{"compound": "GdMoO4", "space_group": "I41/amd", "system": "(110) surface, ending in half a plane of O over half a plane of GdMo, half a plane of O and 2 O", "method": "r²SCAN+U", "moment within spheres of topmost atoms (Gd) [μB]": 6.85, "moment within spheres of topmost atoms (Mo) [μB]": 0.41}
{"compound": "Fe₆AlGe(112) surface", "space_group": "No. 123", "system": "outermost layer Fe₆AlGe, subsurface Fe₆AlGe", "method": "DFT (r2SCAN)", "moment within spheres of topmost atoms (Fe) [μB]": 2.79}
{"compound": "Eu₃Al₂As₄(110) surface", "space_group": "No. 15", "system": "outermost layer Eu, subsurface As", "method": "r²SCAN+rVV10", "moment within spheres of topmost atoms (Eu) [μB]": 6.89}
{"compound": "Eu4As2O", "space_group": "I4/mmm", "system": "(103) surface, ending in half a plane of Eu over As", "method": "r²SCAN+rVV10", "moment within spheres of topmost atoms (Eu) [μB]": 6.79}
{"compound": "Ca₂YIrO₆(101̄) surface", "space_group": "No. 14", "system": "outermost layer O, subsurface O, O and Ca", "method": "DFT (r2SCAN)", "moment within spheres of topmost atoms (Ir) [μB]": 0.73}
{"compound": "CrIr₃(110) surface", "space_group": "No. 221", "system": "outermost layer a half-occupied layer of Ir, subsurface CrIr", "method": "DFT (r2SCAN)", "moment within spheres of topmost atoms (Ir) [μB]": 0.38, "moment within spheres of topmost atoms (Cr) [μB]": 2.87}
{"compound": "Mn₂SnS₄(110) surface", "space_group": "No. 65", "system": "outermost layer a half-occupied layer of MnSn, subsurface 2 S", "method": "DFT (r2SCAN)", "moment within spheres of topmost atoms (Mn) [μB]": 3.97}
{"compound": "Fe2TiO5", "space_group": "C2/c", "system": "(100) surface, ending in O over Fe, O and TiO", "method": "r²SCAN+U", "moment within spheres of topmost atoms (Fe) [μB]": 3.75}
{"compound": "FeCoP(210) surface", "space_group": "No. 62", "system": "outermost layer P, subsurface Fe", "method": "DFT (r2SCAN)", "moment within spheres of topmost atoms (Fe) [μB]": 2.80}
{"compound": "VAu₄(110) surface", "space_group": "No. 87", "system": "outermost layer Au, subsurface Au and V", "method": "DFT (r2SCAN)", "moment within spheres of topmost atoms (V) [μB]": 2.36}
{"compound": "MnNbS5", "space_group": "P21/m", "system": "(100) surface, ending in S over S, S and Nb", "method": "r²SCAN+rVV10", "moment within spheres of topmost atoms (Mn) [μB]": 2.98}
{"compound": "Co₃Ga₂Ge(110) surface", "space_group": "No. 65", "system": "outermost layer a half-occupied layer of Ge, subsurface Co", "method": "DFT (r2SCAN)", "moment within spheres of topmost atoms (Co) [μB]": 1.54}
{"compound": "MnSiN₂ (manganese silicon nitride)", "space_group": "No. 33", "system": "(010) facet, outermost layer N, subsurface MnSi", "method": "DFT (r2SCAN)", "moment within spheres of topmost atoms (Mn) [μB]": 3.81}
{"compound": "GaMoF₆(011̄2) surface", "space_group": "No. 148", "system": "outermost layer F, subsurface 2 F", "method": "r²SCAN+U", "moment within spheres of topmost atoms (Mo) [μB]": 1.52}
{"compound": "BaCaVO(PO4)2", "space_group": "P21/c", "system": "(100) surface, ending in half a plane of O over half a plane of O and O", "method": "r²SCAN+U", "moment within spheres of topmost atoms (V) [μB]": 0.73}
{"compound": "LiEu₂(CN₂)Br₃(100) surface", "space_group": "No. 227", "system": "outermost layer a half-occupied layer of Br, subsurface Br", "method": "DFT (r2SCAN)", "moment within spheres of topmost atoms (Eu) [μB]": 6.76}
{"compound": "SrNi₂(PO₄)₂·2H₂O(001) surface", "space_group": "No. 12", "system": "outermost layer a half-occupied layer of Ni, subsurface OH", "method": "r²SCAN+U", "moment within spheres of topmost atoms (Ni) [μB]": 1.69}
{"compound": "ThCr₂Ge₂(103) surface", "space_group": "No. 139", "system": "outermost layer Cr, subsurface Ge", "method": "DFT (r2SCAN)", "moment within spheres of topmost atoms (Cr) [μB]": 3.48}
{"compound": "Co₄Ga₃Ge(001) surface", "space_group": "No. 123", "system": "outermost layer a half-occupied layer of Ge, subsurface Co", "method": "DFT (r2SCAN)", "moment within spheres of topmost atoms (Co) [μB]": 0.37}
{"compound": "CrNiP(210) surface", "space_group": "No. 62", "system": "outermost layer P, subsurface Cr", "method": "DFT (r2SCAN)", "moment within spheres of topmost atoms (Cr) [μB]": 3.12}
{"compound": "NiTa₃S₆(101̄0) surface", "space_group": "No. 182", "system": "outermost layer NiTa₂S₄, subsurface Ta₂S₄", "method": "DFT (r2SCAN)", "moment within spheres of topmost atoms (Ni) [μB]": 0.62}
{"compound": "Sc₅Te₄(310) surface", "space_group": "No. 87", "system": "outermost layer Te, subsurface Sc, Te and Sc", "method": "r²SCAN+rVV10", "moment within spheres of topmost atoms (Sc) [μB]": 0.41}
{"compound": "GeVO2", "space_group": "R-3m", "system": "(0001) surface, ending in half a plane of Ge over O", "method": "DFT (r2SCAN)", "moment within spheres of topmost atoms (V) [μB]": 1.30}
{"compound": "CePdIn₄(001) surface", "space_group": "No. 63", "system": "outermost layer a half-occupied layer of In, subsurface In and CePdIn", "method": "DFT (r2SCAN)", "moment within spheres of topmost atoms (Ce) [μB]": 1.09}